Relaxed structures from a DFT study of atomic Ir adsorbed on Ir(111) precovered with 3.9 N per nm²

They can include metastable forms and reference structures, such as a clean host or a free molecule. Learned potentials proposed many of the starting structures, and made any amorphous part.

A slab (Ir97N4), relaxed in rev-vdW-DF2 with the first 64 atoms held:
101
Lattice="10.9144 0 0 -5.4572 9.4522 0 0 0 27.5" pbc="T T F"
Ir 1.364 0.788 6
Ir 4.093 0.788 6
Ir 6.822 0.788 6
Ir 9.55 0.788 6
Ir 0 3.151 6
Ir 2.729 3.151 6
Ir 5.457 3.151 6
Ir 8.186 3.151 6
Ir -1.364 5.514 6
Ir 1.364 5.514 6
Ir 4.093 5.514 6
Ir 6.822 5.514 6
Ir -2.729 7.877 6
Ir 0 7.877 6
Ir 2.729 7.877 6
Ir 5.457 7.877 6
Ir 0 0 8.228
Ir 2.729 0 8.228
Ir 5.457 0 8.228
Ir 8.186 0 8.228
Ir -1.364 2.363 8.228
Ir 1.364 2.363 8.228
Ir 4.093 2.363 8.228
Ir 6.822 2.363 8.228
Ir -2.729 4.726 8.228
Ir 0 4.726 8.228
Ir 2.729 4.726 8.228
Ir 5.457 4.726 8.228
Ir -4.093 7.089 8.228
Ir -1.364 7.089 8.228
Ir 1.364 7.089 8.228
Ir 4.093 7.089 8.228
Ir 0 1.575 10.456
Ir 2.729 1.575 10.456
Ir 5.457 1.575 10.456
Ir 8.186 1.575 10.456
Ir -1.364 3.938 10.456
Ir 1.364 3.938 10.456
Ir 4.093 3.938 10.456
Ir 6.822 3.938 10.456
Ir -2.729 6.301 10.456
Ir 0 6.301 10.456
Ir 2.729 6.301 10.456
Ir 5.457 6.301 10.456
Ir -4.093 8.665 10.456
Ir -1.364 8.665 10.456
Ir 1.364 8.665 10.456
Ir 4.093 8.665 10.456
Ir 1.364 0.788 12.684
Ir 4.093 0.788 12.684
Ir 6.822 0.788 12.684
Ir 9.55 0.788 12.684
Ir 0 3.151 12.684
Ir 2.729 3.151 12.684
Ir 5.457 3.151 12.684
Ir 8.186 3.151 12.684
Ir -1.364 5.514 12.684
Ir 1.364 5.514 12.684
Ir 4.093 5.514 12.684
Ir 6.822 5.514 12.684
Ir -2.729 7.877 12.684
Ir 0 7.877 12.684
Ir 2.729 7.877 12.684
Ir 5.457 7.877 12.684
Ir 0.001 4.725 14.838
Ir 6.821 7.084 14.848
Ir 5.485 0.013 14.921
Ir 8.184 0.002 14.888
Ir -1.358 2.37 14.918
Ir 1.374 2.371 14.904
Ir 4.102 2.365 14.858
Ir 6.819 2.364 14.853
Ir -2.724 4.725 14.916
Ir 2.729 4.736 14.922
Ir 5.467 4.711 14.926
Ir -1.369 7.08 14.898
Ir 1.372 7.077 14.903
Ir 4.103 7.09 14.891
Ir -2.711 9.447 14.921
Ir 5.457 9.429 14.895
Ir 0.015 1.512 17.077
Ir -1.361 3.93 17.147
Ir 1.374 3.937 17.136
Ir 6.861 3.945 17.144
Ir -2.712 6.3 17.135
Ir -1.308 8.651 17.064
Ir 5.463 1.523 17.234
Ir 2.68 1.56 17.155
Ir 8.257 1.563 17.155
Ir 4.062 3.994 17.164
Ir 2.782 6.297 17.155
Ir 5.434 6.268 17.152
Ir -0.008 6.355 17.164
Ir 1.347 8.632 17.16
Ir -4.085 8.719 17.156
Ir 4.09 8.714 17.156
N 4.01 2.418 18.292
N 6.929 2.397 18.303
N 0.013 4.747 18.271
N -4.09 7.098 18.256
Ir 2.758 7.882 19.08

A slab (Ir97N4), relaxed in rev-vdW-DF2 with the first 64 atoms held:
101
Lattice="10.9144 0 0 -5.4572 9.4522 0 0 0 27.5" pbc="T T F"
Ir 1.364 0.788 6
Ir 4.093 0.788 6
Ir 6.822 0.788 6
Ir 9.55 0.788 6
Ir 0 3.151 6
Ir 2.729 3.151 6
Ir 5.457 3.151 6
Ir 8.186 3.151 6
Ir -1.364 5.514 6
Ir 1.364 5.514 6
Ir 4.093 5.514 6
Ir 6.822 5.514 6
Ir -2.729 7.877 6
Ir 0 7.877 6
Ir 2.729 7.877 6
Ir 5.457 7.877 6
Ir 0 0 8.228
Ir 2.729 0 8.228
Ir 5.457 0 8.228
Ir 8.186 0 8.228
Ir -1.364 2.363 8.228
Ir 1.364 2.363 8.228
Ir 4.093 2.363 8.228
Ir 6.822 2.363 8.228
Ir -2.729 4.726 8.228
Ir 0 4.726 8.228
Ir 2.729 4.726 8.228
Ir 5.457 4.726 8.228
Ir -4.093 7.089 8.228
Ir -1.364 7.089 8.228
Ir 1.364 7.089 8.228
Ir 4.093 7.089 8.228
Ir 0 1.575 10.456
Ir 2.729 1.575 10.456
Ir 5.457 1.575 10.456
Ir 8.186 1.575 10.456
Ir -1.364 3.938 10.456
Ir 1.364 3.938 10.456
Ir 4.093 3.938 10.456
Ir 6.822 3.938 10.456
Ir -2.729 6.301 10.456
Ir 0 6.301 10.456
Ir 2.729 6.301 10.456
Ir 5.457 6.301 10.456
Ir -4.093 8.665 10.456
Ir -1.364 8.665 10.456
Ir 1.364 8.665 10.456
Ir 4.093 8.665 10.456
Ir 1.364 0.788 12.684
Ir 4.093 0.788 12.684
Ir 6.822 0.788 12.684
Ir 9.55 0.788 12.684
Ir 0 3.151 12.684
Ir 2.729 3.151 12.684
Ir 5.457 3.151 12.684
Ir 8.186 3.151 12.684
Ir -1.364 5.514 12.684
Ir 1.364 5.514 12.684
Ir 4.093 5.514 12.684
Ir 6.822 5.514 12.684
Ir -2.729 7.877 12.684
Ir 0 7.877 12.684
Ir 2.729 7.877 12.684
Ir 5.457 7.877 12.684
Ir 2.748 0.005 14.908
Ir 4.094 2.343 14.905
Ir 6.832 2.349 14.916
Ir -1.352 2.376 14.912
Ir 1.367 2.368 14.895
Ir -2.722 4.726 14.858
Ir -0.002 4.726 14.858
Ir 2.727 4.729 14.915
Ir 5.464 4.724 14.894
Ir -4.086 7.088 14.902
Ir -1.347 7.076 14.925
Ir 1.373 7.091 14.915
Ir 4.098 7.114 14.893
Ir 0.006 9.449 14.857
Ir 2.742 9.442 14.926
Ir 5.455 9.443 14.869
Ir 0.002 1.603 17.035
Ir 8.223 1.579 17.057
Ir 4.111 3.918 17.092
Ir 0.056 6.319 17.145
Ir 2.798 6.332 17.083
Ir 5.434 6.303 17.058
Ir -4.028 8.624 17.063
Ir 2.672 1.579 17.176
Ir 5.456 1.625 17.166
Ir -1.359 3.9 17.228
Ir 1.461 3.919 17.17
Ir 6.771 3.914 17.152
Ir -2.753 6.348 17.158
Ir -1.376 8.634 17.158
Ir 1.442 8.634 17.17
Ir 4.138 8.678 17.402
N 0.034 9.451 18.244
N 0.125 4.77 18.287
N 8.095 4.78 18.291
N 4.878 9.107 19.04
Ir 0.961 0.555 19.175

A slab (Ir97N4), relaxed in rev-vdW-DF2 with the first 64 atoms held:
101
Lattice="10.9144 0 0 -5.4572 9.4522 0 0 0 27.5" pbc="T T F"
Ir 1.364 0.788 6
Ir 4.093 0.788 6
Ir 6.822 0.788 6
Ir 9.55 0.788 6
Ir 0 3.151 6
Ir 2.729 3.151 6
Ir 5.457 3.151 6
Ir 8.186 3.151 6
Ir -1.364 5.514 6
Ir 1.364 5.514 6
Ir 4.093 5.514 6
Ir 6.822 5.514 6
Ir -2.729 7.877 6
Ir 0 7.877 6
Ir 2.729 7.877 6
Ir 5.457 7.877 6
Ir 0 0 8.228
Ir 2.729 0 8.228
Ir 5.457 0 8.228
Ir 8.186 0 8.228
Ir -1.364 2.363 8.228
Ir 1.364 2.363 8.228
Ir 4.093 2.363 8.228
Ir 6.822 2.363 8.228
Ir -2.729 4.726 8.228
Ir 0 4.726 8.228
Ir 2.729 4.726 8.228
Ir 5.457 4.726 8.228
Ir -4.093 7.089 8.228
Ir -1.364 7.089 8.228
Ir 1.364 7.089 8.228
Ir 4.093 7.089 8.228
Ir 0 1.575 10.456
Ir 2.729 1.575 10.456
Ir 5.457 1.575 10.456
Ir 8.186 1.575 10.456
Ir -1.364 3.938 10.456
Ir 1.364 3.938 10.456
Ir 4.093 3.938 10.456
Ir 6.822 3.938 10.456
Ir -2.729 6.301 10.456
Ir 0 6.301 10.456
Ir 2.729 6.301 10.456
Ir 5.457 6.301 10.456
Ir -4.093 8.665 10.456
Ir -1.364 8.665 10.456
Ir 1.364 8.665 10.456
Ir 4.093 8.665 10.456
Ir 1.364 0.788 12.684
Ir 4.093 0.788 12.684
Ir 6.822 0.788 12.684
Ir 9.55 0.788 12.684
Ir 0 3.151 12.684
Ir 2.729 3.151 12.684
Ir 5.457 3.151 12.684
Ir 8.186 3.151 12.684
Ir -1.364 5.514 12.684
Ir 1.364 5.514 12.684
Ir 4.093 5.514 12.684
Ir 6.822 5.514 12.684
Ir -2.729 7.877 12.684
Ir 0 7.877 12.684
Ir 2.729 7.877 12.684
Ir 5.457 7.877 12.684
Ir 8.19 0.001 14.846
Ir 4.094 2.365 14.848
Ir -0.002 4.722 14.849
Ir 5.468 0.011 14.894
Ir -1.353 2.359 14.928
Ir 1.375 2.374 14.895
Ir 6.821 2.362 14.914
Ir -2.724 4.724 14.893
Ir 2.728 4.714 14.896
Ir 5.476 4.708 14.922
Ir -4.092 7.087 14.861
Ir -1.373 7.068 14.91
Ir 1.375 7.087 14.919
Ir 4.115 7.086 14.912
Ir -5.454 9.447 14.901
Ir -2.718 9.449 14.928
Ir 0.049 1.556 17.074
Ir 5.46 1.571 17.134
Ir 1.378 3.935 17.137
Ir 6.865 3.895 17.12
Ir -2.666 6.32 17.139
Ir 2.758 6.279 17.066
Ir -1.312 8.637 17.072
Ir 4.104 8.666 17.141
Ir 2.688 1.556 17.17
Ir 8.182 1.629 17.168
Ir -1.393 3.914 17.174
Ir 4.078 3.992 17.168
Ir 5.37 6.309 17.159
Ir 0.019 6.359 17.164
Ir -4.094 8.733 17.172
Ir 1.325 8.654 17.164
N 8.195 0.01 18.268
N 4.088 2.361 18.271
N 0.015 4.732 18.269
N -4.084 7.073 18.353
Ir 6.821 5.356 19.172

A slab (Ir97N4), relaxed in rev-vdW-DF2 with the first 64 atoms held:
101
Lattice="10.9144 0 0 -5.4572 9.4522 0 0 0 27.5" pbc="T T F"
Ir 1.364 0.788 6
Ir 4.093 0.788 6
Ir 6.822 0.788 6
Ir 9.55 0.788 6
Ir 0 3.151 6
Ir 2.729 3.151 6
Ir 5.457 3.151 6
Ir 8.186 3.151 6
Ir -1.364 5.514 6
Ir 1.364 5.514 6
Ir 4.093 5.514 6
Ir 6.822 5.514 6
Ir -2.729 7.877 6
Ir 0 7.877 6
Ir 2.729 7.877 6
Ir 5.457 7.877 6
Ir 0 0 8.228
Ir 2.729 0 8.228
Ir 5.457 0 8.228
Ir 8.186 0 8.228
Ir -1.364 2.363 8.228
Ir 1.364 2.363 8.228
Ir 4.093 2.363 8.228
Ir 6.822 2.363 8.228
Ir -2.729 4.726 8.228
Ir 0 4.726 8.228
Ir 2.729 4.726 8.228
Ir 5.457 4.726 8.228
Ir -4.093 7.089 8.228
Ir -1.364 7.089 8.228
Ir 1.364 7.089 8.228
Ir 4.093 7.089 8.228
Ir 0 1.575 10.456
Ir 2.729 1.575 10.456
Ir 5.457 1.575 10.456
Ir 8.186 1.575 10.456
Ir -1.364 3.938 10.456
Ir 1.364 3.938 10.456
Ir 4.093 3.938 10.456
Ir 6.822 3.938 10.456
Ir -2.729 6.301 10.456
Ir 0 6.301 10.456
Ir 2.729 6.301 10.456
Ir 5.457 6.301 10.456
Ir -4.093 8.665 10.456
Ir -1.364 8.665 10.456
Ir 1.364 8.665 10.456
Ir 4.093 8.665 10.456
Ir 1.364 0.788 12.684
Ir 4.093 0.788 12.684
Ir 6.822 0.788 12.684
Ir 9.55 0.788 12.684
Ir 0 3.151 12.684
Ir 2.729 3.151 12.684
Ir 5.457 3.151 12.684
Ir 8.186 3.151 12.684
Ir -1.364 5.514 12.684
Ir 1.364 5.514 12.684
Ir 4.093 5.514 12.684
Ir 6.822 5.514 12.684
Ir -2.729 7.877 12.684
Ir 0 7.877 12.684
Ir 2.729 7.877 12.684
Ir 5.457 7.877 12.684
Ir 1.368 2.358 14.84
Ir -2.732 4.734 14.849
Ir -1.354 2.373 14.892
Ir 4.089 2.357 14.903
Ir 6.83 2.353 14.918
Ir -0.008 4.712 14.887
Ir 2.74 4.717 14.916
Ir 5.478 4.745 14.915
Ir -4.09 7.084 14.864
Ir -1.366 7.086 14.939
Ir 1.372 7.084 14.906
Ir 4.101 7.087 14.899
Ir -5.45 9.438 14.925
Ir 0.01 9.443 14.85
Ir 2.735 9.442 14.893
Ir -2.725 9.45 14.914
Ir 2.736 1.57 17.142
Ir 8.223 1.565 17.065
Ir -1.361 3.928 17.14
Ir 4.144 3.936 17.075
Ir 2.641 6.225 17.131
Ir 0.014 6.261 17.074
Ir -4.068 8.667 17.134
Ir -1.361 8.66 17.145
Ir 4.079 8.779 17.141
Ir -0.033 1.559 17.156
Ir 5.449 1.622 17.168
Ir 6.78 3.88 17.161
Ir 1.351 3.974 17.155
Ir -2.685 6.316 17.233
Ir 5.402 6.274 17.219
Ir 1.413 8.631 17.176
N 5.473 0.009 18.272
N 1.362 2.368 18.273
N 8.168 4.594 18.313
N 6.763 7.149 18.338
Ir 3.749 7.283 19.03

A slab (Ir97N4), relaxed in rev-vdW-DF2 with the first 64 atoms held:
101
Lattice="10.9144 0 0 -5.4572 9.4522 0 0 0 27.5" pbc="T T F"
Ir 1.364 0.788 6
Ir 4.093 0.788 6
Ir 6.822 0.788 6
Ir 9.55 0.788 6
Ir 0 3.151 6
Ir 2.729 3.151 6
Ir 5.457 3.151 6
Ir 8.186 3.151 6
Ir -1.364 5.514 6
Ir 1.364 5.514 6
Ir 4.093 5.514 6
Ir 6.822 5.514 6
Ir -2.729 7.877 6
Ir 0 7.877 6
Ir 2.729 7.877 6
Ir 5.457 7.877 6
Ir 0 0 8.228
Ir 2.729 0 8.228
Ir 5.457 0 8.228
Ir 8.186 0 8.228
Ir -1.364 2.363 8.228
Ir 1.364 2.363 8.228
Ir 4.093 2.363 8.228
Ir 6.822 2.363 8.228
Ir -2.729 4.726 8.228
Ir 0 4.726 8.228
Ir 2.729 4.726 8.228
Ir 5.457 4.726 8.228
Ir -4.093 7.089 8.228
Ir -1.364 7.089 8.228
Ir 1.364 7.089 8.228
Ir 4.093 7.089 8.228
Ir 0 1.575 10.456
Ir 2.729 1.575 10.456
Ir 5.457 1.575 10.456
Ir 8.186 1.575 10.456
Ir -1.364 3.938 10.456
Ir 1.364 3.938 10.456
Ir 4.093 3.938 10.456
Ir 6.822 3.938 10.456
Ir -2.729 6.301 10.456
Ir 0 6.301 10.456
Ir 2.729 6.301 10.456
Ir 5.457 6.301 10.456
Ir -4.093 8.665 10.456
Ir -1.364 8.665 10.456
Ir 1.364 8.665 10.456
Ir 4.093 8.665 10.456
Ir 1.364 0.788 12.684
Ir 4.093 0.788 12.684
Ir 6.822 0.788 12.684
Ir 9.55 0.788 12.684
Ir 0 3.151 12.684
Ir 2.729 3.151 12.684
Ir 5.457 3.151 12.684
Ir 8.186 3.151 12.684
Ir -1.364 5.514 12.684
Ir 1.364 5.514 12.684
Ir 4.093 5.514 12.684
Ir 6.822 5.514 12.684
Ir -2.729 7.877 12.684
Ir 0 7.877 12.684
Ir 2.729 7.877 12.684
Ir 5.457 7.877 12.684
Ir 0.006 0.01 14.93
Ir 2.736 0.005 14.932
Ir 8.187 0 14.901
Ir -1.353 2.365 14.863
Ir 1.368 2.366 14.869
Ir 4.085 2.362 14.86
Ir 6.824 2.362 14.894
Ir -2.724 4.729 14.894
Ir 0.002 4.717 14.913
Ir 2.73 4.718 14.909
Ir 5.461 4.726 14.901
Ir -4.092 7.095 14.85
Ir -1.358 7.082 14.905
Ir 1.364 7.083 14.898
Ir 4.09 7.085 14.902
Ir 0.01 9.451 14.892
Ir 8.154 1.551 17.15
Ir 6.831 3.939 17.05
Ir -0.076 6.246 17.137
Ir 2.816 6.25 17.131
Ir -4.078 8.679 17.138
Ir -1.322 8.652 17.066
Ir 4.079 8.652 17.065
Ir 1.377 8.762 17.13
Ir 0.006 1.529 17.238
Ir 2.746 1.528 17.233
Ir 5.508 1.55 17.16
Ir -1.396 3.986 17.158
Ir 1.378 3.992 17.172
Ir 4.142 3.986 17.161
Ir -2.684 6.286 17.17
Ir 5.424 6.283 17.162
N 4.218 2.429 18.308
N 9.443 2.426 18.305
N 1.374 2.486 18.339
N 6.824 7.075 18.275
Ir 1.365 7.114 18.959

A slab (Ir96N4), relaxed in rev-vdW-DF2 with the first 64 atoms held:
100
Lattice="10.9144 0 0 -5.4572 9.4522 0 0 0 27.5" pbc="T T F"
Ir 1.364 0.788 6
Ir 4.093 0.788 6
Ir 6.822 0.788 6
Ir 9.55 0.788 6
Ir 0 3.151 6
Ir 2.729 3.151 6
Ir 5.457 3.151 6
Ir 8.186 3.151 6
Ir -1.364 5.514 6
Ir 1.364 5.514 6
Ir 4.093 5.514 6
Ir 6.822 5.514 6
Ir -2.729 7.877 6
Ir 0 7.877 6
Ir 2.729 7.877 6
Ir 5.457 7.877 6
Ir 0 0 8.228
Ir 2.729 0 8.228
Ir 5.457 0 8.228
Ir 8.186 0 8.228
Ir -1.364 2.363 8.228
Ir 1.364 2.363 8.228
Ir 4.093 2.363 8.228
Ir 6.822 2.363 8.228
Ir -2.729 4.726 8.228
Ir 0 4.726 8.228
Ir 2.729 4.726 8.228
Ir 5.457 4.726 8.228
Ir -4.093 7.089 8.228
Ir -1.364 7.089 8.228
Ir 1.364 7.089 8.228
Ir 4.093 7.089 8.228
Ir 0 1.575 10.456
Ir 2.729 1.575 10.456
Ir 5.457 1.575 10.456
Ir 8.186 1.575 10.456
Ir -1.364 3.938 10.456
Ir 1.364 3.938 10.456
Ir 4.093 3.938 10.456
Ir 6.822 3.938 10.456
Ir -2.729 6.301 10.456
Ir 0 6.301 10.456
Ir 2.729 6.301 10.456
Ir 5.457 6.301 10.456
Ir -4.093 8.665 10.456
Ir -1.364 8.665 10.456
Ir 1.364 8.665 10.456
Ir 4.093 8.665 10.456
Ir 1.364 0.788 12.684
Ir 4.093 0.788 12.684
Ir 6.822 0.788 12.684
Ir 9.55 0.788 12.684
Ir 0 3.151 12.684
Ir 2.729 3.151 12.684
Ir 5.457 3.151 12.684
Ir 8.186 3.151 12.684
Ir -1.364 5.514 12.684
Ir 1.364 5.514 12.684
Ir 4.093 5.514 12.684
Ir 6.822 5.514 12.684
Ir -2.729 7.877 12.684
Ir 0 7.877 12.684
Ir 2.729 7.877 12.684
Ir 5.457 7.877 12.684
Ir 0.004 0.002 14.851
Ir 8.188 0.001 14.909
Ir -1.352 2.377 14.925
Ir 1.357 2.358 14.9
Ir 4.1 2.352 14.882
Ir 6.83 2.358 14.913
Ir -2.719 4.728 14.865
Ir -0.005 4.723 14.853
Ir 2.721 4.727 14.906
Ir 5.472 4.723 14.888
Ir -4.085 7.091 14.913
Ir -1.355 7.075 14.92
Ir 1.361 7.088 14.906
Ir 4.105 7.1 14.881
Ir -2.725 9.449 14.919
Ir 0 9.448 14.857
Ir 0.021 1.578 17.138
Ir 2.748 1.617 17.066
Ir 8.199 1.579 17.058
Ir 4.11 3.926 17.087
Ir 0.053 6.307 17.148
Ir 2.791 6.325 17.073
Ir 5.427 6.274 17.061
Ir 5.459 1.623 17.16
Ir -1.356 3.892 17.238
Ir 1.442 3.899 17.157
Ir 6.774 3.913 17.156
Ir -2.749 6.347 17.165
Ir -4.039 8.634 17.17
Ir -1.391 8.631 17.154
Ir 1.417 8.627 17.16
Ir 4.063 8.632 17.166
N 5.475 0 18.25
N 0.124 4.763 18.293
N 8.087 4.777 18.3
N -5.445 9.435 18.27
